Calculations on orthorhombic In1 Ru2 Y2 (Immm, No. 71) with DFT (r2SCAN) yield an elastic constant (C11) of 171 GPa, an elastic constant (C12) of 98.0 GPa, an elastic constant (C13) of 79.5 GPa, an elastic constant (C22) of 191 GPa, an elastic constant (C23) of 58.0 GPa and an elastic constant (C33) of 147 GPa. With r2SCAN+rVV10, we obtain for PdSn6Bi2 (P-62m) (remark: elastically unstable) an elastic constant (C11) of 66.7 GPa, an elastic constant (C12) of 71.5 GPa, an elastic constant (C13) of 40.7 GPa, an elastic constant (C33) of 77.8 GPa and an elastic constant (C44) of 10.0 GPa. With r2SCAN+rVV10, we obtain for (H3O)2SiF6·2H2O (P21/c) an elastic constant (C11) of 52.3 GPa, an elastic constant (C12) of 12.5 GPa, an elastic constant (C13) of 8.4 GPa, an elastic constant (C22) of 42.1 GPa, an elastic constant (C23) of 11.4 GPa and an elastic constant (C33) of 23.4 GPa. Calculations on tetragonal Ba2 Ca2 O1 Sb2 (I4/mmm, No. 139) with r2SCAN+rVV10 yield an elastic constant (C11) of 87.3 GPa, an elastic constant (C12) of 34.8 GPa, an elastic constant (C13) of 21.4 GPa, an elastic constant (C33) of 80.0 GPa, an elastic constant (C44) of 21.3 GPa and an elastic constant (C66) of 55.2 GPa.